| compound | symmetry | system | functional | remark | electron affinity [eV] | lab value |
|---|---|---|---|---|---|---|
| barium tin sulfide (BaSnS₂) | - | (010) film, about 12 Å thick, with Ca for the outermost Ba | HSE06@PBE | - | 2.31 | - |
| alpha-cristobalite silica | #92 | (001) face, 10.6 Å film | DFT-PBEsol | - | 4.35 | SiO2 (phase not stated): electron affinity = 0.9 eV |
| Rh2O3 | R-3c | (0001) surface, 6.9 Å film | DFT-PBEsol | - | 4.61 | - |
| In₃AlGaN₂As₃ | #8 | (010) face, 5.8 Å film | HSE03 | - | 4.25 | - |
| potassium magnesium arsenide (KMgAs) | #186 | (112̄0) face, 8.9 Å film | HSE06@PBE | - | 1.88 | - |
| Ga₂TeSe | - | neutral selenium antisite on the tellurium site in a sheet, 36-atom cell | DFT-PBE | doubtful | 4.37 | - |
| CsCNS | #62 | (100) face, 12.3 Å film | DFT (LDA) | - | 1.60 | - |
| Sr₂GaTaO₆ (strontium gallium tantalate) | #87 | (100) face, 5.5 Å film | DFT-r2SCAN | - | 1.20 | - |
| HfO₂ (hafnia) | #29 | (010) face, 10.1 Å film | HSE06@PBE | - | 3.00 | HfO2 (phase not stated): electron affinity = 2.7 eV |
| CsNa₂BO₃ | #59 | (100) face, 11.7 Å film | PBE+D3(BJ) | - | 1.80 | - |
| InF₃ (indium fluoride) | #167 | (112̄0) face, 8.1 Å film | DFT (LDA) | - | 6.92 | - |
| WRe₂S₃Se₃ | - | sheet | DFT (LDA) | doubtful | 4.47 | - |
| HInO2 | Pmn21 | (100) surface, 11.7 Å film | DFT-PBE | - | 4.86 | - |
| molybdenum tungsten sulfide (MoWS₄) | - | sheet | DFT-PBEsol | - | 4.06 | - |
| WMoSe4 | Pmmn | sheet, 1 layer | DFT (LDA) | - | 3.95 | - |
| Mg₂SSe | #156 | (112̄0) face, 4.1 Å film | DFT-PBE | - | 3.25 | - |
| indium gallium aluminum nitride (InGaAl₂N₄) | #156 | (112̄0) face, 6.5 Å film | DFT-PBE | - | 4.09 | - |
| scandium gallium nitride (Sc₂GaN₃) | #164 | (101̄0) face, 10.8 Å film | DFT-PBEsol | - | 3.28 | - |
| magnesium zinc sulfide (MgZn₂S₃) | #9 | (010) face, 5.7 Å film | DFT-PBEsol | - | 2.78 | - |
| CrF₃ (chromium(III) fluoride) | #167 | (101̄0) face, 4.3 Å film | DFT-PBEsol | - | 6.00 | - |
| Pb₂SnSSe₂ | #156 | (112̄0) face, 6.5 Å film | DFT-PBE | - | 3.89 | - |
| Bi₃SbSeTe₅ | #8 | (010) face, 4.3 Å film | DFT-PBEsol | - | 3.60 | - |
| SnO (tin monoxide) | #31 | sheet, 2 layers | HSE06@PBE | - | 2.96 | SnO (P4/nmm): electron affinity = 3.8 eV (printed film about 4 nm thick, UPS) |
| cadmium mercury zinc telluride (CdHgZnTe₃) | #44 | (010) face, 9.0 Å film | DFT-PBE | - | 3.85 | - |